Computed values

formula & case & theory & remark & d$_{min}$(Bi–S) for Bi with CN = 6 [Å] & largest Bi-S separation within the 6-atom coordination shell of Bi [Å] & d$_{min}$(Cu–S) for Cu with CN = 6 [Å] & largest Cu-S separation within the 6-atom coordination shell of Cu [Å] \\
\hline
1L CuBiP$_{2}$S$_{6}$ (CuInP$_{2}$S$_{6}$ prototype) & coherent reversal path at constant lattice, transition-state structure & r2SCAN+rVV10 & not checked against measurements & 2.76 & 2.90 & 2.30 & 3.31 \\